VMoO2 [R-3m]
functional: DFT-r2SCAN
energy of formation: -1.7 eV/atom

Ba2Co3Sb2O2 [I4/mmm]
functional: rMS-RPBEl
remark: doubtful: it includes the strain energy of another functional's geometry
energy of formation: -0.9 eV/atom

Ba3HfGeO7 [I4mm]
functional: DFT-r2SCAN
energy of formation: -3.1 eV/atom

Y3GaSe2 [Immm]
functional: PET-MAD-S 1.6 (machine-learned potential)
energy of formation: -1.7 eV/atom